Simulation summary

Ba$_{2}$LiScO$_{4}$ [#123], (001) biaxial strain, ε = -0.5% / HSE06 / computed minimum direct energy gap 3.204 eV